DFT results

Al3GaS2Se4 [P1] by r2SCAN meta-GGA => enthalpy of formation -1.00 eV atom⁻¹
MgLa₉Sn₂ [P4/mmm, #123], neutral La-site vacancy (VLa) (site 4 of 4), 24-atom supercell by HSE06 hybrid DFT => DOS near EF (about ±0.4 eV) 1.032 states/eV per atom